At the transition-state theory on r2SCAN+rVV10 (no better than guessing on published processes) level, the initial uptake of tetrakis(dimethylamido)hafnium after the inhibitor (dimethylamino)trimethylsilane (100 Pa; a layer with a one-molecule gap in each cell wherever it stays) on clean W(110) compared with amorphous HfO2 with an OH density of 6.7 nm⁻² (precursor at 10 Pa) (remark: this method missed its lab check on sticking probabilities; first steps on ideal surfaces, not a film's selectivity; one patch of a glass that a learned potential made; this approach missed its lab check on selectivity; uptake on HfO2 is rough; uptake on W(110) may be too high) shows a log10 of the relative uptake rate on W(110) versus HfO2 at 150 °C of 0.0 and a log10 of the relative uptake rate on W(110) versus HfO2 at 250 °C of 0.0.